Calculated properties

Calculations on TaNiGa (F-43m) with DFT (r2SCAN) yield an atomic volume of 15.4 Å3/atom. Calculations on trigonal SrGaAs (P3m1) with PET-OMat-S+D3(BJ) (machine-learned potential) yield an arithmetic mean of the Voigt and Reuss shear moduli of 25.74 GPa, a VRH-averaged elastic modulus E of 64.35 GPa, a C11 of 85.60 GPa, a C12 of 25.03 GPa, a C13 of 30.46 GPa and a C33 of 51.77 GPa. Calculations on rhombohedral Sb2Se2Te (R3m) (-3% [0001] uniaxial strain, lateral dimensions fixed) with r2SCANh yield a calculated band gap of 0.56 eV. With DFT-LDA, we obtain for orthorhombic Li5AgCu4 (Cmmm) (uniaxial [100] strain of -1.5%) a mean density of states in a window of roughly ±0.2 eV centred on EF of 0.296 states/eV per atom. With OFR2, we obtain for Mg2CdZn2S5 (I-4m2) an atomic volume of 21.5 Å3/atom. With vdW-DF2, we obtain for monoclinic LaNbS4 (P2/c) a calculated lowest direct band-gap energy E_dir of 1.105 eV. With MACE-MPA-0 (machine-learned potential), we obtain for monoclinic Ba2Cu2HfSe4S (Cm) an atomic volume of 25.3 Å3/atom. With PET-OMAD-S (machine-learned potential), we obtain for rhombohedral TlPbTeBr (R3m) a compression modulus of 26 GPa.